DFT results

Formula	Space group	Case	Theory	Remark	Vacuum work function [eV]
CrTe(001)	No. 225	14.3 Å thick film	BLYP	-	3.9
fluorite-type PtAl$_2$(111)	-	13.6 Å thick film	revPBE	-	3.9
MnO$_2$	-	thin (100)-oriented layer, approx. thickness 9 Å, S instead of the outermost O	LDA	-	6.0
ordered Ta$_{0.5}$Nb$_{0.5}$C(110)	No. 123	8.9 Å thick film	LDA	-	3.8
Fe2AsCl	P4mm	sheet, 4 layers	LDA	doubtful	4.9
beta′-CuZn(110)	-	12.3 Å thick film	MS2	-	4.8
ordered W$_{0.5}$Mo$_{0.5}$Si$_2$(110)	No. 123	9.1 Å thick film	GGA-PBE	-	4.3
Ag$_2$CuSb(010)	No. 31	10.3 Å thick film	r²SCAN	-	4.5
CoPt	-	thin (11$\bar{2}$0)-oriented layer, thickness ≈ 8 Å, indexed as {110} in the underlying cubic cell, Ni substituted for the outermost Co	r²SCAN	-	4.8
HgIn	-	thin (11$\bar{2}$0)-oriented layer, around 7 Å in thickness	LDA	-	4.4
CuSnO$_2$	No. 99	2D sheet, N = 4 layers	r2SCAN+D3(BJ)	doubtful	5.2
TiWAsP(010)	No. 44	9.9 Å thick film	GGA-PBEsol	-	4.6
C	-	substitutional N dopant in a sheet, substituted fraction x = 1/32	RPBE	doubtful	3.1
CoNiGe2	Pmc21	(010) surface, 6.0 Å film	rev-vdW-DF2	-	4.6
CoRhAl4	R-3m	(11-20) surface, 8.1 Å film	WC	-	4.5
WGeSi	I4mm	(110) surface, 4.6 Å film	GGA-PBEsol	-	4.6